First-principles data

According to r2SCAN meta-GGA, O on As's site next to a vacancy of Ga in zinc-blende GaAs (F-43m) (net spin 2 μB at charge 0 and 1 μB at charge -1) (remark: from an extrapolated curve; such barriers missed their lab check, and real ones can be far lower) has a classical activation energy for electron capture at charge 0, from the CC diagram of 1.44 eV, a Marcus electron-capture barrier, q = 0 of 2.20 eV, a classical barrier for hole capture at charge state -1 (configuration-coordinate diagram) of 0.00 eV and a nonradiative hole capture barrier in the Marcus approximation, charge state -1 before capture of 0.01 eV. At the HSE06 hybrid DFT level, a Li_Ga-C_O pair in beta-Ga₂O₃ (charge +1, spin 1/2, on the Ga site with 6 O at a mean 2.00 Å and the O site with 4 Ga at a mean 2.01 Å, about Cs symmetry, nucleus: Li with 3 O at 1.78 to 1.92 Å and 1 C at 2.11 Å, part of the defect, 2.11 Å from the atom with the most spin) (remark: this charge is never the stable one) shows an isotropic HFCC of ⁷Li of 21.1 MHz, a ⁷Li dipolar hyperfine coupling T (A∥ = a_iso + 2T) of 4.22 MHz, a nuclear quadrupole coupling constant of lithium-7 of -0.27 MHz, a quadrupolar asymmetry parameter η_Q of 0.73, a site spin magnetisation (Voronoi-cell integration) of 0.053 electrons and a s-orbital spin population in the atom's PAW sphere of 0.002 electrons. According to CCSD(T)//ωB97X-D3(BJ), the gas-phase dissociation NbCl4(NHMe) → NbCl4 + NHMe (remark: not checked against measurements; some of this molecule's thresholds have a large triples correction) has a ΔE_diss(0 K) of 2.78 eV. According to HSE06 hybrid DFT, a Hᵢ-N_B pair in h-BN (P6₃/mmc, hexagonal) (at the measured lattice, charge 0, spin 1/2, about Cs symmetry) has a total net spin on boron atoms of 0.14 electrons, a total net spin on hydrogen atoms of 0.01 electrons and a total net spin on nitrogen atoms of 0.85 electrons. At the DFT-LDA level, Sn-substituted Pca2₁ ZrO₂, 6.25% of cation sites ((111) film at +2% biaxial strain, one quasi-random Zr30Sn2O64 cell) (remark: not checked against measurements) shows a cell parameter a of 5.270 angstrom, a b-axis lattice constant of 5.050 angstrom and a c-axis lattice constant of 5.061 angstrom. According to PBEsol on r2SCAN geometries, an extra Ag atom in amorphous Si4O5N2 (charge 0, mean over cells' lowest sites) (remark: not checked against measurements; a learned potential made the glass; charge or spin leaves the guest in some cells) has a solution energy with respect to elemental bulk Ag of 2.03 eV and a solution energy relative to a free Ag atom of -1.06 eV. At the LAK on r2SCAN geometries level, an O atom (neighbours Ga at 1.81 Å (which has 4 O), Ga at 1.90 Å (4 O), In at 2.13 Å (6 O); 3.4 Å from the defect) at an O vacancy (charge 0; the missing O was bonded to 1 In and 2 Ga; nearest metals In at 1.5 Å, Ga at 1.9 Å, In at 3.2 Å, Ga at 3.2 Å and Ga at 3.4 Å) in non-crystalline In-Ga oxide of metal composition In:Ga = 2:1 (remark: such values missed their lab check; a learned potential made the glass; includes a lasting rearrangement of the glass) shows a C_Q(¹⁷O) of 5.04 MHz and a η_Q of 0.65. At the ωB97M-V/C-PCM//B3LYP-D4 level, the rupture of the Si–H bond in SiH(OH)₂-H on reaction with F⁻ in aqueous medium (3 further explicit waters, etchant at 1 mol/L, associative path) (remark: this method missed its lab check) shows a ΔG_RC relative to isolated reactants (T = 25 °C) of 10.1 kJ mol⁻¹, a relative Gibbs energy of TS1 (Si-F formation, 25 °C, separated reactants taken as zero) of 39.8 kJ mol⁻¹, a free energy of intermediate 1 (adduct) at 25 °C with respect to the separated reactants of 20.6 kJ mol⁻¹, a Gibbs free energy of TS2 (Si–H bond cleavage) relative to the separated reactants at 25 °C of 63.1 kJ mol⁻¹, a Gibbs free energy of the second intermediate (bond cleaved, new group on the central atom) relative to the separated reactants at 25 °C of 41.7 kJ mol⁻¹ and a relative Gibbs energy of the post-reaction complex (25 °C, separated reactants as zero) of -68.4 kJ mol⁻¹. According to r2SCAN+rVV10, the band of the C-H stretch of CH3 bonded to Ru and Si (the 3rd highest in wavenumber of 3 such; one mode per cell) at the reacting site before the step Cl* + SiMe3* → SiMe3Cl (earlier: SiMe3Cl dissociates at its bond to Cl) on clean Ru(0001) (1.0 nm² cell) (remark: not checked against measurements) has a surface-normal component of the infrared intensity per cell of 0.6 km/mol. According to LAK ΔSCF on r2SCAN geometries, an O atom (neighbours In at 2.06 Å (which has 5 O), In at 2.06 Å (5 O), In at 2.11 Å (6 O); 2.77 Å from the defect) at an O vacancy (charge 0; the missing O was bonded to 3 In and 1 Ga; nearest metals Ga at 1.5 Å, In at 2.0 Å, In at 2.4 Å, In at 2.5 Å and Ga at 3.5 Å) in non-crystalline In-Ga oxide of metal composition In:Ga = 1:1 (remark: not checked against measurements; a learned potential made the glass) has an E_B(O 1s) − ⟨E_B(O 1s, defect-free film)⟩ of -0.30 eV. At the DD-PBE0 on HSE06 geometries level, a La_Al-C_O pair in α-Al₂O₃ (R3̄c, rhombohedral) (charge +1, spin 1/2, about C1 symmetry) (remark: this charge is never the stable one) shows a total net spin on aluminum atoms of 0.11 electrons, a total net spin on carbon atoms of 0.61 electrons, a total net spin on lanthanum atoms of 0.01 electrons and a total net spin on oxygen atoms of 0.27 electrons. According to rev-vdW-DF2, the band of the symmetric Ni-Cl stretch of Cl bonded to three Ni (mixed with the motion of the slab's own bonds; one mode per cell) at the reacting site after the step MoO2Cl2 → MoO2Cl* + Cl* on clean Ni(111) (0.8 nm² cell) (remark: such values missed their lab check in r2SCAN+rVV10; the product may have lower forms) has a wave number (harmonic) of 307 cm⁻¹. At the DD-RSH-CAM level, the Ag_Si defect in GeSi₃ (P4̄m2, tetragonal) (an ordered alloy, on the 2g site with 2 Si + 2 Ge neighbours at a mean 2.38 Å) (remark: less sure for a partly filled d or f shell; this method missed its lab check) shows a charge-state transition level (0/1-) under the CBM of 0.29 eV. According to PBEsol on HSE06 geometries, an O vacancy with added H (charge -1; 2.1 Å into the amorphous Si4O5N2 from the interface; nearest its centre are Si at 0.6 Å, O at 1.5 Å and O at 1.5 Å) in a stack of Si₄O₅N₂ on (001) silicon (remark: atoms' shifts narrowly missed their lab check; one small model of the interface) has a defect-induced initial-state ΔE_B(Si 2p) for one atom at a distance of 0.6 Å from the defect center of -0.72 eV, a defect-induced O 1s XPS binding energy shift in the initial-state approximation for the one atom of the lower-valued of 2 types located 1.5 Å from the center of the defect of -0.31 eV, a defect-induced ΔE_B(O 1s) (initial state, one atom 1.5 Å from the defect center, higher of 2 distinct values there) of -0.25 eV, a defect-induced initial-state ΔE_B(N 1s) for one atom at a distance of 2.0 Å from the defect center of -0.39 eV, a defect-induced initial-state ΔE_B(Si 2p) for one atom at a distance of 3.0 Å from the defect center of -0.23 eV and a defect-induced initial-state ΔE_B(Si 2p) for one atom at a distance of 3.1 Å from the defect center of -0.28 eV. According to r2SCAN ΔSCF on r2SCAN+rVV10 geometries, a C atom (in C2H6ClSi; bonded to 3 H and Si; one of 2 alike) of reacted SiMe3Cl (split into C2H6ClSi (on C and Si) and CH3 (on Si)) on unterminated 4H-SiC(112̄0) surface (coverage 0.93 per nm²) (remark: not checked against measurements; other products may be lower) has a C 1s core-level shift with respect to C bound to 3 H and Si in gaseous trimethylchlorosilane of -0.19 eV, an initial-state part of the C 1s shift relative to C bonded to 3 H and Si in gaseous SiMe3Cl of 1.27 eV and a core-hole screening contribution to the carbon 1s shift relative to C bonded to 3 H and Si in gaseous Me3SiCl of -1.46 eV. According to optB88-vdW//rev-vdW-DF2, the reaction TaCp(CO)4(g) + 2 SiH3N(CH3)2(g) → TaSi2(s) + 2 CH3NCH2(g) + 5/2 C2H4(g) + 4 CO(g) + 3/2 H2(g) (remark: this method missed its lab check, putting depositions too far uphill) has a ZPE-uncorrected reaction energy (electronic energies only) of 5.37 eV, a Δ_rG at 200 °C, p_i = 1 bar for every gas of 0.28 eV, a Δ_rG at 300 °C, p_i = 1 bar for every gas of -0.71 eV and a Δ_rG at 400 °C, p_i = 1 bar for every gas of -1.69 eV.